r²SCAN+rVV10 run on monoclinic Be2 Mg2 Se1 Te3 (space group C2) finished: cell volume per atom = 25.7 Å³/atom
r2SCAN run on tetragonal Ge1 Ni2 Pt2 Zn3 (space group P4/mmm) finished: elastic shear modulus = 55 GPa, Young's modulus of elasticity = 149 GPa
r2SCAN run on rhombohedral F6 In1 P1 (space group R-3) finished: formation enthalpy = -2.63 eV atom⁻¹
r2SCAN run on BaLaMgWO5N (space group P1), (112) surface finished: surface energy per unit area = 1.25 J/m2
r²SCAN+rVV10 run on triclinic Na₁₇Li₃H₂(CH₃)₂(CN₂)₈ (space group P1) finished: net magnetic moment μ = 0.00 μB per atom
the study of a defect (r²SCAN, against HSE06's band edges, with one trapped carrier's self-interaction removed) run on rhombohedral Ag3 S6 Sb2 Sc1 (space group R-3), palladium dopant on a silver site finished: defect formation energy at mid-gap under the most favorable growth conditions = 0.61 eV
r²SCAN+rVV10 run on monoclinic Bi1 O4 Sc1 (101) (space group P2/c) (remark: about 1.3 eV less on a face of like energy) finished: ionization energy (IE) calculated with a semilocal XC functional = 7.09 eV, electron affinity (semilocal DFT) = 5.52 eV
r²SCAN+rVV10 run on hexagonal Ac1 I3 (space group P6₃/m) finished: elastic shear modulus = 13 GPa, Young's modulus of elasticity = 32 GPa
r2SCAN run on monoclinic Br4 Rb2 Si1 (010) (space group P2₁/m) finished: surface energy per unit area = 0.10 J/m2
r2SCAN run on hexagonal Ca1 Ni5 Pt42 (0001) (space group P-6m2) (remark: on the CaPt3 side of (0001), with the saddle 0.28 eV below the gas) finished: r2SCAN activation energy for H₂O dissociation from the gas phase = 0.00 eV
r²SCAN+rVV10 run on hexagonal Ir1 La3 Sb5 (space group P6₃/mcm) finished: formation enthalpy = -0.94 eV atom⁻¹
the study of doping limits (r²SCAN+rVV10, against HSE06's band edges) run on cubic Cl8 Na7 Tl1 (space group Fm-3m) finished: CBM energy minus n-type Fermi-level pinning energy = 2.45 eV, p-type doping limit above the VBM = 0.22 eV